Computed values

CH3CH(CH3)OH* → CH3C(CH3)OH* + H* on Ru(0001) at a DMPD precoverage of 1.3 nm⁻², 1.59 nm² cell, dmpd: 2,4-dimethylpentadienyl by RPBE//rev-vdW-DF2 (remark: any barrier to entering the layer is left out) => Ea,app (from the gas-phase reactant) 1.35 eV
SiH4* → SiH3* + H* on Ir(211) precovered with 1.6 hfac nm⁻², 1.82 nm² cell, hfac: hexafluoroacetylacetonate by RPBE//rev-vdW-DF2 (remark: the saddle is mainly another motion than the bond's breaking; a reactant or product has no intact minimum) => Ea,app (from the gas-phase reactant) 0.91 eV
the reaction CH3CH(CH3)OH* → CH3C(CH3)OH* + H* on Mo(110) precovered with 1.7 C6H6 per nm², 1.75 nm² cell by RPBE//rev-vdW-DF2 (remark: any barrier to entering the layer is left out) => Ea,app (from the gas-phase reactant) 1.37 eV
Rh(CH2CHCH2)3* dissociation to Rh(CH2CHCH2)2(CH2CHCH)* + H* at the (100) surface of rhodium by RPBE//rev-vdW-DF2 (remark: it probably has a faster way to split) => Ea,app (from the gas-phase reactant) -1.22 eV